DFT results

At the optB88-vdW//rev-vdW-DF2 level, the reaction Mo(acac)3* → Mo(acac)2* + acac* on Mo(110) predosed with 8.0 CO per nm² (1.75 nm² cell, acac: acetylacetonate) (remark: the same calculation in rev-vdW-DF2 missed its lab check on clean surfaces' barriers; a lower path may have been missed; any barrier to entering the layer is left out) shows an energy of the transition state relative to the gas-phase reactant of -2.84 eV.
According to r2SCAN+rVV10//rev-vdW-DF2, the reaction HI* → H* + I* on Ru(0001) precovered with 1.3 hfac per nm² (1.59 nm² cell, hfac: hexafluoroacetylacetonate) (remark: the same calculation in rev-vdW-DF2 missed its lab check on clean surfaces' barriers; any barrier to entering the layer is left out; the saddle is mainly another motion than the bond's breaking) has an energy of the transition state relative to the gas-phase reactant of -1.08 eV.
At the rev-vdW-DF2 level, the breakup of surface-bound RhCl(PF3)2 into adsorbed RhCl(PF3) and PF3 fragments on the (211) face of rhodium already carrying 7.9 NH per square nanometer (lateral cell area: 1.78 nm²) (remark: this method missed its lab check on clean surfaces' barriers; the saddle has no imaginary mode on a rigid slab; the top lies below the separated reactants or products) shows an energy of the transition state relative to the gas-phase reactant of -2.49 eV.
According to rev-vdW-DF2, the surface reaction CH3CH2OH* → CH3CHOH* + H* over Ir(111) at a Me-amd coverage of 2.5 per nm² (1.61 nm² cell, Me-amd: N,N'-dimethylacetamidinate) (remark: this method missed its lab check on clean surfaces' barriers; any barrier to entering the layer is left out) has an energy of the transition state relative to the gas-phase reactant of 0.04 eV.